Calculated properties

(0001) face of alpha-quartz SiO2 bearing 9.7 geminal silanols per square nanometer, etch step (*O)SiF3 + PF3(g) → *OPF2 + SiF4(g) (PF3 breaking the last Si-O back bond; once the site has reacted with 1 HF), A_cell = 1.44 nm² by HSE06-D3(BJ)//r2SCAN+rVV10 (remark: not checked against measurements) -> E_ads = E(surface + reactant) − E(surface) − E(reactant) -0.19 eV, ΔE (separated reactants → separated products) 0.37 eV, reaction energy ΔE at the most favourable site found (isolated reactants to isolated products) 0.08 eV, adsorbed product complex energy with respect to the isolated reactants 0.10 eV
hydroxylated α-Al2O3(0001) surface (15.3 bridging OH nm⁻²), reaction O-AlEt2* + OH → O-AlEt(OH)* + Et (ligand's substitution by a radical; following O-H* + AlEt3 → O-AlEt2* + C2H6; the grafted Al is bonded to one O and one OH of the surface), in-plane supercell area 1.37 nm² by HSE06-D3(BJ)//r2SCAN+rVV10 (remark: not checked against measurements; an electron probably moves on adsorption; the surface has already gained unpaired spins) -> adsorption energy before reaction, E(adsorbed) − E(separated) -1.96 eV
H-passivated Ge(100)-(2×1), each dimer atom bonded to one H, reaction Ge-H* + Ti(NMe2)4 → Ge-Ti(NMe2)3* + HNMe2 (ligand exchange on a hydrogen-ended surface), in-plane supercell area 1.28 nm² by RPBE//r2SCAN+rVV10 (remark: not checked against measurements) -> adsorption energy before reaction, E(adsorbed) − E(separated) 0.55 eV, ΔE_rxn from the separated reactants to the separated products 0.35 eV, product-complex energy relative to the separated reactants (products adsorbed, not yet desorbed) 0.91 eV, desorption energy E_des (gaseous product) -0.57 eV
bare wurtzite ZnO(10-10), ligand transfer O* + POCl3 → O-POCl2* + Cl*, which hands Cl to a top Zn atom (originally bonded to 3 O), 1.34 nm² cell by rev-vdW-DF2//r2SCAN+rVV10 (remark: not checked against measurements) -> E_ads of the reactant prior to reaction (more negative = stronger binding) -0.87 eV, reaction energy referenced to the separated reactants -3.02 eV